Calculated properties

Q: What does MACE-MPA-0 (machine-learned potential) give for a neutral vacant Lu site (VLu) in L12 LuPd3 (32-atom cell, Pd-rich)?
A: The defect formation enthalpy ΔH_f is 1.35 eV.

Task: estimate the GGA-PBE result for the (11-20) surface of CuPt-ordered AlGaAs2 (space group R3m) (8.1 Å film).
Answer: E_surf 0.63 J/m2

Q: What does HSE give for In3PAsSb (space group Imm2)?
A: The computed E_g is 0.44 eV.

Q: What does PET-OMat-S (machine-learned potential) give for Sn2GeSi3N8 (space group Pm)?
A: The polycrystalline shear modulus in the Voigt-Reuss-Hill approximation is 70.57 GPa and the Hill Young's modulus E_H is 186.2 GPa.